DFT results

* reaction Ru(acac)3* → Ru(CH3C(O)CHC(CH2)O)(acac)2* + H* on Ru(0001) precovered with 12.6 Si per nm², 1.59 nm² cell, acac: acetylacetonate: rev-vdW-DF2 (remark: this method missed its lab check on clean surfaces' barriers; the layer has a lower arrangement that the search missed; the barrier may be far too high, as the path may not begin at the reactant's lowest pose; the surface itself rearranges; the layer rearranges into a lower form than its reference; the search may have missed a lower arrangement of the layer; only an estimate, as no saddle converged) energy of the activated complex relative to the reactant in the gas phase -0.57 eV